Calculated properties

Q: What does r²SCAN+rVV10 give for CF3I adsorbed on bare Cu(111) (coverage 1.14 per nm², intact)?
A: The shortest bond from adsorbate I to surface Cu is 2.67 Å, the largest change in I-C bond length on adsorption is 0.163 Å and the largest change in C-F bond length on adsorption is -0.002 Å.